Simulation summary

| Compound | Space group | Case | Method | Remark | Result |
|---|---|---|---|---|---|
| La2Cu4Zn2GaSn | No. 21 | - | LAK | doubtful: it includes the strain energy of another functional's geometry | formation energy -0.31 eV/atom |
| MgPt2In | No. 123 | - | PBEsol | - | density 13.34 g/cm³; mean distance to the nearest neighbour 2.782 Å; lattice constant a 3.353 Å; lattice constant c 5.863 Å; mean distance from the Mg site to its 10 nearest neighbours 2.807 Å |
| RuGa2 | Fddd | -1% biaxial strain in the (100) plane | r²SCAN | - | longest distance from Ru to its first shell of neighbours 2.749 Å; strain normal to the (100) plane 0.680 % |
| Tl3VSeS3 | No. 160 | - | PBEsol | - | mean electronic relative permittivity 9.054; long-wavelength refractive index (mean over directions) 3.009 |
| HfTiNb2Se8 | No. 12 | - | optB88-vdW | - | density of states within about 0.4 eV of the Fermi level 0.526 states/eV per atom; energy of mixing from HfNbSe4 and TiNbSe4 in the P2/m structure 3.710 meV/atom |
| VRh7 | No. 225 | - | GFN1-xTB (tight binding) | - | lowest optical phonon at the zone centre (negative if imaginary) 77.72 cm⁻¹ |
| YZn2Ga2 | No. 69 | - | HSE06 | - | volume 18.3 Å³/atom |
| AgHS | No. 39 | - | HSE06+D3 | - | lowest optical phonon at the zone centre (negative if imaginary) 50.35 cm⁻¹ |
| YScGa2O4Se2 | No. 107 | - | SevenNet-0 (machine-learned potential) | - | transverse speed of sound in a polycrystal 2.557 km/s; elastic Debye temperature 334.8 K |
| CsK3AuCl3 | Pm-3m | -3% biaxial strain in the (111) plane | HSE06 | - | calculated smallest direct gap 4.695 eV |
| CoNiCuSn2 | No. 156 | - | optB86b-vdW | - | volume 15.7 Å³/atom |
| Ge2Sn3 | No. 74 | - | r²SCAN | without LO-TO splitting | highest zone-center phonon frequency 234 cm-1 |